Computed values

ordered PtNiGe0.5Si1.5 [Pm], -0.8% biaxial strain in the (001) plane / PBEsol / theoretical band-gap energy 0.0 eV
YSc2AlN4 [R-3m] / WC (remark: doubtful: the gap is so narrow that the bands may be crossed or inverted) / theoretical band-gap energy 0.1 eV
Pt2Cu3Al3 [P-6m2] / revTPSS / theoretical band-gap energy 0.0 eV
cubic BaCl2 [Fm-3m], +1.5% uniaxial strain along [001] / r²SCAN / theoretical band-gap energy 5.9 eV
columbium carbide [P6_3/mmc] / PBE / theoretical band-gap energy 0.0 eV [measured: NbC (phase not stated): band gap 0 eV (a metal, no gap)]
ordered Si0.25Ge0.75C [P-43m] / PBE0@PBE / theoretical band-gap energy 3.1 eV
Li2NbAsO6 [R-3] / HSE06@PBE / theoretical band-gap energy 4.1 eV
zirconium(IV) oxide [P4_2/nmc] / GW (G₀W₀@LDA) / theoretical band-gap energy 5.7 eV [measured: band gap 5.8 eV (tetragonal)]